DFT results

Compound; Space group; System; Method; Remark; Result
hexagonal Mo₃VS₆Se₂; #187; neutral Hᵢ, 36-atom simulation cell; HSEsol; -; calculated gap between filled and empty levels 0.000 eV
tetragonal V₅Al₃; #139; -; PBEsol; -; volume 13.7 Å³/atom
orthorhombic Li₂SrAsH; #63; -; PBEsol; -; elastic Debye temperature 377.9 K
rhombohedral HfPt₂S₆; #148; -; rVV10; -; "shear modulus (Hill average) 20.97 GPa; Young's modulus (Hill average) 53.72 GPa; elastic constant C11 121.2 GPa; elastic constant C12 41.63 GPa; elastic constant C13 21.95 GPa"
Ti2RhSi2; P4/mbm; -; PBEsol; -; energy of formation -0.96 eV/atom
tetragonal Cr₃B₂(101) slab; #127; t_film = 7.6 Å; LDA; doubtful: the cells may be in different spin or electronic states, so their differences needn't come from the stated change; density of states within about 0.2 eV of the Fermi level 0.866 states/eV per atom
trigonal Hf₃Au₂CuAl₃; #157; neutral Au(Al), 27-atom simulation cell; PBEsol; -; density of states within about 0.4 eV of the Fermi level 0.417 states/eV per atom
hexagonal LiAgC₂(112̄0) slab; #187; t_film = 5.6 Å; HISS; -; electron affinity 3.56 eV
tau-manganese aluminum; #123; vanadium-on-aluminum substitution, site fraction 1/16; r2SCAN; doubtful; "density of states within about 0.4 eV of the Fermi level 0.529 states/eV per atom; spin polarisation near the Fermi level -38.06 %; net spin moment of the cell 40.77 μB; largest spin moment on one atom 2.880 μB"
tetragonal Sr₄SbAs; #123; Y(Sr), site fraction 1/16; PBEsol; doubtful: the average over energy may be far from the value at the Fermi level itself, and can even change the other way; density of states within about 0.4 eV of the Fermi level 0.616 states/eV per atom
Li2PbSnS2Se2; C2; Te substituting for S, 1 in 8; r2SCAN; -; "calculated widest gap near the Fermi level 1.926 eV; calculated gap between filled and empty levels 1.926 eV"
triclinic TaNb₂MoS₈; #1; Fe(Nb) (site 2 of 2), site fraction 1/4; rVV10; -; substitution energy 2.73 eV
monoclinic Ba₃Cu₆SiGe₂; #12; -; r2SCAN; -; "density of states within about 0.4 eV of the Fermi level 0.388 states/eV per atom; energy of mixing from BaCu2Si and BaCu2Ge in the R-3m structure 0.299 meV/atom"
BaPt2InSn; P21/m; (010) surface, 4.7 Å film; WC; -; density of states within about 0.2 eV of the Fermi level 0.492 states/eV per atom
MgLa2CBi; P4/mmm; neutral B interstitial, 40-atom cell, from the pure elements; AM05; doubtful: it includes the strain energy of another functional's geometry; defect formation energy 2.13 eV
AlB2-type uranium disilicide; -; -; PBEsol; -; "density of states within about 0.2 eV of the Fermi level 1.828 states/eV per atom; mean Fermi velocity 1.738 10⁵ m/s; spin polarisation near the Fermi level 43.44 %; largest spin moment on one atom 1.272 μB"
tetragonal BaFeCoP₂; #119; neutral V(Ba), 25-atom simulation cell; r2SCAN; -; "mean outward shift of the defect site's first shell of neighbours -0.037 Å; largest shift of a host atom 0.220 Å"
orthorhombic V₃B₃C(001) slab; #63; t_film = 5.9 Å; r2SCAN+D3(BJ); -; work function 4.60 eV
NbIr; -; (101) thin film, ca. 9 Å thick, outermost niobium exchanged for manganese; HSE06; -; "density of states within about 0.2 eV of the Fermi level 0.639 states/eV per atom; spin polarisation near the Fermi level -11.09 %; largest spin moment on one atom 4.335 μB"
BaCuGa3; I4mm; -; PET-OMat-S (machine-learned potential); -; "elastic constant C44 36.21 GPa; Poisson's ratio (Hill average) 0.268; longitudinal speed of sound in a polycrystal 3.741 km/s; transverse speed of sound in a polycrystal 2.106 km/s; elastic Debye temperature 249.1 K"
monoclinic Ta₄WTe₁₀; #8; -; r2SCAN+rVV10; -; "lattice constant a 6.337 Å; lattice constant b 3.659 Å; lattice constant c 35.00 Å"
SnGeSTe; Pm; -; r2SCAN+rVV10; -; calculated band gap 0.64 eV
hexagonal LiCaSn(112̄0) slab; #187; t_film = 4.9 Å; PBEsol; -; surface energy 0.75 J/m2
tetragonal VRh₃Ga₂(110) slab; #123; t_film = 8.0 Å; HSE06; -; density of states within about 0.2 eV of the Fermi level 0.428 states/eV per atom
monoclinic BiSb₃S₈; #8; -; LDA; doubtful: it includes the strain energy of another functional's geometry; energy of mixing from BiS2 and SbS2 in the C2/m structure 2.669 meV/atom
orthorhombic Cd₃HgSe₃S; #38; -; Stillinger-Weber (force field); -; "shear modulus (Hill average) 29.62 GPa; Young's modulus (Hill average) 75.50 GPa; highest zone-centre vibration of the computed cell 342.8 cm⁻¹; energy of mixing from Cd3HgS4 and Cd3HgSe4 in the Amm2 structure 1.709 meV/atom; Poisson's ratio (Hill average) 0.274; longitudinal speed of sound in a polycrystal 3.921 km/s"
monoclinic TlZnCl₃(001) slab; #12; t_film = 19.4 Å; HSE06; -; surface energy 0.04 J/m2
orthorhombic Zr₂TeSe; #26; -; optB86b-vdW; -; energy of formation -1.08 eV/atom
TaVSi; Pnma; (001) surface, 11.8 Å film; PET-OMat-S (machine-learned potential); -; surface energy 2.75 J/m2
tetragonal BaCa₂Mg; #123; Zn(Mg), site fraction 1/8; r2SCAN+D3(BJ)-ATM+SOC; -; density of states within about 0.4 eV of the Fermi level 1.129 states/eV per atom
trigonal GaAl₃As₄; #156; neutral V(Al) (site 5 of 6), 64-atom simulation cell, with respect to the elemental phases; PBEsol; -; defect formation energy 3.79 eV
Cr2GaC MAX phase; P63/mmc; -; WC; -; density of states within about 0.4 eV of the Fermi level 0.895 states/eV per atom